Calculated properties

Formula; Symmetry; Case; Theory; Remark; Result
TcP₃; Pnma, No. 62; -; the study of doping limits (r²SCAN+rVV10, against HSE06's band edges); -; "n-type doping limit below the conduction band minimum -0.42 eV; p-type doping limit above the VBM -0.65 eV"
Sr₇Ag₈Mg(AsO₄)₈; Cm, No. 8; -; HSE06; -; "crystallographic density Dx 5.23 g/cm^3; decomposition energy (negative if stable) 21 meV atom⁻¹"
La2Au; Pnma; -; r2SCAN; -; mean atomic volume 30.6 Å³ per atom
ScZr₃₀Sn₁₈Si₅; R3̄m, No. 166; NM calculation; r2SCAN; -; ΔHf -0.71 eV atom⁻¹
TmPdGa; Pnma, No. 62; Hᵢ defect; r2SCAN; 4f moments left out; "single-atom hydrogen binding energy in the host 0.12 eV; relaxation volume of one H interstitial 3.1 Å^3; Δμ_tot of the cell upon incorporation of a single H atom 0.00 μ_B"
LiMg₂Ag₂(107); I4/mmm, No. 139; -; r2SCAN; -; work function 3.63 eV
Ca₁₆SnGe₁₅O₄₈; P1̄, No. 2; -; r²SCANh; -; ΔHf -2.48 eV atom⁻¹
TiVMo₂(331); Fm3̄m, No. 225; -; r2SCAN; -; surface formation energy 2.66 J m⁻²